DFT results

The etch step (*O)2(*SiCl)SiCl + HCl(g) → (*O)2SiCl2 + *SiHCl (HCl breaking the Si-Si dimer bond; O inserted in two of its back bonds) on Si(100)-(2×1) slab fully Cl-capped at the dimers, one Cl per dimer atom (A = 1.18 nm² per surface cell) was studied in transition-state theory on ωB97M-V//r2SCAN+rVV10 (remark: r2SCAN+rVV10 missed its lab check on barriers), where its log10 of the gas-surface reaction rate per open site in s⁻¹ at 1 Torr and 25 °C, gas phase as the initial state equals -28.6, its log10 of the gas-surface reaction rate per open site in s⁻¹ at 1 Torr and 250 °C, gas phase as the initial state equals -15.1, its log10 of the gas-surface reaction rate per open site in s⁻¹ at 1 Torr and 600 °C, gas phase as the initial state equals -7.8 and its log10(k/s⁻¹) from the adsorbed state at 25 °C equals -21.8.
The reaction O-Mg(C5H5)* + H2O → O-Mg(OH)* + CpH (co-reactant's ligand exchange; following O-H* + MgCp2 → O-Mg(C5H5)* + CpH; the grafted Mg is bonded to one O and one OH of the surface) on low-cristobalite SiO2(101) with 4.9 single silanol groups per square nanometre (lateral cell area of 1.63 nm²) was studied in transition-state theory on HSE06-D3(BJ)//r2SCAN+rVV10 (remark: r2SCAN+rVV10 missed its lab check on barriers; the products lie above the transition state), where its common logarithm of the barrier-crossing frequency per free site, in s⁻¹, from the gas at 1 Torr and 200 °C equals 4.8, its common logarithm of the barrier-crossing frequency per free site, in s⁻¹, from the gas at 1 Torr and 300 °C equals 4.3, its common logarithm of the barrier-crossing frequency per free site, in s⁻¹, from the gas at 1 Torr and 400 °C equals 4.0, its log10(k/s⁻¹) from the adsorbed state at 100 °C equals 4.8, its log10(k/s⁻¹) from the adsorbed state at 200 °C equals 6.5 and its log10(k/s⁻¹) from the adsorbed state at 300 °C equals 7.6.